With harmonic transition-state theory on rev-vdW-DF2, we obtain for the cleavage reaction N2H4(a) → 2 NH2(a) on the NH-covered Mo(110) facet (7.1 NH per square nanometre) (1.12 nm² surface supercell) (remark: this method missed its lab check on clean surfaces' barriers; the layer has a lower arrangement that the search missed; the search may have missed a lower arrangement of the layer) a log10 of the forward rate constant in s⁻¹ at 200 °C of 11.1, a log10 of the forward rate constant in s⁻¹ at 300 °C of 11.6, a log10 of the forward rate constant in s⁻¹ at 400 °C of 11.9 and a log10 of the reverse rate constant in s⁻¹ at 300 °C, per site at unit coverages of -14.1.
With harmonic transition-state theory on r2SCAN+rVV10//rev-vdW-DF2, we obtain for Ru(CH3CH)(a) → Ru(a) + CH3CH(a) on the (0001) face of ruthenium (remark: the same calculation in rev-vdW-DF2 missed its lab check on barriers) a log10 of the forward rate constant in s⁻¹ at 200 °C of 9.2, a log10 of the forward rate constant in s⁻¹ at 300 °C of 9.9, a log10 of the forward rate constant in s⁻¹ at 400 °C of 10.3 and a log10 of the reverse rate constant in s⁻¹ at 300 °C, per site at unit coverages of 8.0.
With harmonic transition-state theory on rev-vdW-DF2, we obtain for the elementary step NH2NH* → NHNH* + H* on F-covered Rh(111) with 11.9 preadsorbed F atoms per nm² (1.01 nm² surface supercell) (remark: this method missed its lab check on clean surfaces' barriers; the barrier may be too high, as the path starts above the reactants' lowest state) a log10 of the forward rate constant in s⁻¹ at 200 °C of -15.2, a log10 of the forward rate constant in s⁻¹ at 300 °C of -10.2, a log10 of the forward rate constant in s⁻¹ at 400 °C of -6.7 and a log10 of the reverse rate constant in s⁻¹ at 300 °C, per site at unit coverages of -0.4.